Computed values

Compound  Case  Functional  Displacement d_max of the most displaced host atom [Å]
δ3-MoN  neutral B_{i}, 32-atom host supercell  DFT (PBE)  0.242